[RPBE//r2SCAN+rVV10] amorphous SiO2 bearing 1.4 free OH groups per nm², ligand transfer O* + Htfac → O-H* + tfac* (tfac = trifluoroacetylacetonate), which hands tfac to a top Si atom (originally bonded to 4 O), 1.45 nm² cell (remark: not checked against measurements; one patch of a glass that a learned potential made; other bonds change too; the site is in a strained three-membered ring; the surface is metastable, as it has a lower form): E_b,rev = 1.21 eV
[HSE] Si DB with Si_2O backbonding near the HfSiO4/Si(001) interface, 0.6 Å into the Si from interface 2, the lower (001) face of Si against HfSiO4, total charge 0, reaction: Si• + HF → Si-F + H (remark: one path at one site in one model; the released atom ends up bonded, not free; an end point may not be fully relaxed; more than one step, with one saddle converged; not checked against measurements): E_TS − E_FS = 1.84 eV
[HSE06-D3(BJ)//r2SCAN+rVV10] Si(100)-(2×1), with one H on each dimer atom, etch step (*Si)2(*SiH)SiF + HF(g) + HF(g) → (*Si)2SiF2 + *SiH2 + HF(g) (HF breaking the Si-Si dimer bond, with a second HF as the proton's relay), 1.18 nm² cell (remark: r2SCAN+rVV10 missed its lab check on barriers; other bonds change too): reverse barrier from the adsorbed products = 0.71 eV
[r²SCAN] Ge_2Si≡Ge• near SiO2 on relaxed Si0.25Ge0.75(001), 0.5 Å into the Si0.25Ge0.75 from interface 2, total charge 0, reaction: Ge-H → bare Ge + H in a nearby bond (remark: one path at one site in one model; the products have a lower arrangement; the same calculation in HSE06 missed its lab check): E_TS − E_FS = 0.75 eV, total-energy change from initial to final state = 1.58 eV
[r2SCAN+rVV10] m-HfO2(001), clean surface, etch step *OH + *OH → *O + H2O(g) (H2O forming from OH and a neighbouring OH; once the site has reacted with 2 HBr), 1.06 nm² cell (remark: not checked against measurements; the initial surface may have a lower form; the product is barely a minimum; the surface is metastable, as it has a lower form): reverse barrier from the adsorbed products = 0.00 eV
[HSE06-D3(BJ)//r2SCAN+rVV10] step-and-terrace 4H-SiC(0001) surface, H-covered, with a step height of one bilayer, reaction H* + H* → H2(g) (recombinative desorption) at two neighbouring atoms of a step's edge (C-H and C-H), 2.62 nm² cell (remark: r2SCAN+rVV10 missed its lab check on barriers; a higher saddle may lie on the way; a spin crossing wasn't calculated; its electronic state is in doubt; the saddle covers only part of the step): reverse barrier from the adsorbed products = 0.39 eV
[r²SCAN] dangling bond on a silicon atom with two nitrogen and one oxygen nearest neighbors, in the vicinity of the Si2N2O/Si(001) interface, 3.4 Å into the amorphous Si2N2O from interface 2, total charge +1, reaction: Si-H + H on an anion → bare Si + H2 (remark: one path at one site in one model; the bonds that change differ from those named; not checked against measurements): E_TS − E_FS = 0.73 eV
[HSE06-D3(BJ)//r2SCAN+rVV10] otherwise H-covered Si(001)-2×1, reaction SnH3* + H* → SnH2* + H2(g) (elimination from an adsorbed fragment; the group's H leaves with the other site's H) at neighbouring atoms of two dimers in one row (Ge-SnH3 and Ge-H), 2.36 nm² cell (remark: not checked against measurements; a spin crossing wasn't calculated; its electronic state is in doubt; the path's product lies well above the lowest): reverse barrier from the adsorbed products = 0.09 eV
[HSE] regular Si–Si bond near the Si(001)/SiO2 interface, 0.2 Å into the amorphous SiO2 from interface 2, total charge 0, reaction: Si-Si + HCl → Si-Cl + H-Si (remark: one path at one site in one model; an end point may not be fully relaxed; more than one step, with one saddle converged; the path dips below its end; not checked against measurements): E_TS − E_FS = 0.89 eV
[r²SCAN] Si_3≡Si• defect near the interface of SiO2 on Si-strained Si0.75Ge0.25(001), 0.8 Å into the Si0.75Ge0.25 from interface 2, total charge +1, reaction: Si-H + H on an anion → bare Si + H2 (remark: one path at one site in one model; the H2 is bound to the site; the same calculation in HSE06 missed its lab check): E_TS − E_FS = 0.23 eV
[r2SCAN+rVV10] β-Si3N4(0001) with 6.0 OH and 6.0 NH per nm², etch step (*N)2(*NH)SiF + H2O(g) → (*N)(*NH)SiF(OH) + *NH (H2O breaking the Si-N back bond (to *N)), 1.50 nm² cell (remark: this method missed its lab check on barriers; a higher saddle may lie on the way; the saddle covers only a later part of the step; the saddle covers only part of the step; the saddle may be that of another motion; the surface is metastable, as it has a lower form): E_a (reverse) = 0.83 eV
[r²SCAN] Si4O5N2 on Si(001), Si dangling bond (backed by three Si, a centre of the Pb family) near the interface, 0.9 Å into the Si from interface 1, total charge 0, reaction: Si• + H2 → Si-H + H (remark: one path at one site in one model; the released atom ends up bonded, not free; the same calculation in HSE06 missed its lab check): E_TS − E_FS = 0.30 eV
[HSE] a regular Si-N bond near the interface of Si3N4 on the polar faces of GaN, 1.1 Å into the amorphous Si3N4 from interface 2, the N face, (000-1), of GaN against Si3N4, total charge 0, reaction: Si-N + H2O → Si-OH + H-N (remark: one path at one site in one model; the bonds that change differ from those named; an end point may not be fully relaxed; may include a change elsewhere in the stack; a higher saddle may be missing; more than one step, with one saddle converged; the path dips below its end; not checked against measurements): E_TS − E_FS = 1.77 eV
[RPBE] Ga DB backed by three N atoms near the Al0.25Ga0.75N(0001)/Al2O3 interface, 0.9 Å into the Al0.25Ga0.75N from interface 1, the Ga face, (0001), of Al0.25Ga0.75N against Al2O3, total charge 0, reaction: Ga• + NH3 → Ga-NH2 + H (remark: one path at one site in one model; the released atom ends up bonded, not free; not checked against measurements): E_TS − E_FS = 0.34 eV
[HSE] gallium dangling bond back-bonded to three nitrogen atoms near the interface of SiO2 on polar GaN faces, 0.7 Å into the GaN from interface 1, the Ga face, (0001), of GaN against SiO2, total charge 0, reaction: Ga-H + H′2 → Ga-H′ + HH′ (remark: one path at one site in one model; an end point may not be fully relaxed; more than one step, with one saddle converged; the path dips below its end; not checked against measurements): E_TS − E_FS = 1.07 eV
[HSE] an O vacancy near the interface of amorphous SiO2 on amorphous InGaZnO4, 0.7 Å into the amorphous InGaZnO4 from interface 2, total charge +1, reaction: H in the O vacancy → the vacancy + H on a nearby anion (remark: one path at one site in one model; the products have a lower arrangement; not checked against measurements): E_TS − E_FS = 1.01 eV